S substituting for Si at the metastable form of the coincidence interface of Si-terminated NiSi2(111) with O-terminated α-quartz SiO2(0001) (one solute atom per 0.88 nm², matched at 7:4 surface cells, rotated by 19.1°, SiO2 strained by 2.4% and 2.4%) was studied in r2SCAN (remark: not checked against measurements; an idealized interface, with no sites tried inside the SiO2; the partner has distorted; the clean interface may be only metastable; the two sides sheared, so it depends on the coverage; the fracture surfaces are metastable; the conductor would break within itself first; the bare oxygen-rich face may have a lower form), where its free-surface segregation energy from a substitutional site in bulk NiSi2 (negative if bound) (solute on the NiSi2 fracture surface) equals -3.67 eV.
Within r2SCAN, Ni substituting for Si at the coincidence interface of Si-terminated NiSi2(111) with Ti-terminated TiN(111) (0.88 nm² per antisite atom, 7:12 surface unit cells, rotation angle 10.9°, misfit strains of -2.8% and -2.8% taken up by TiN) (remark: not checked against measurements; an idealized interface, with no sites tried inside the TiN; the conductor would break within itself first) is found to have a free-surface segregation energy from a substitutional site in bulk NiSi2 (negative if bound) (antisite atom on the NiSi2 fracture surface) of 0.45 eV.
Si substituting for Ni at the coincidence interface of Si-terminated NiSi2(111) with Si-terminated 3C-SiC(111) (1.13 nm² per antisite atom, 9:13 surface unit cells, rotation angle 13.9°, misfit strains of 2.9% and 2.9% taken up by SiC) was studied in r2SCAN (remark: not checked against measurements; an idealized interface, with no sites tried inside the SiC; the conductor would break within itself first; includes a transfer of charge that parted faces wouldn't have), where its free-surface segregation energy from a substitutional site in bulk NiSi2 (negative if bound) (antisite atom on the SiC fracture surface) equals -1.44 eV.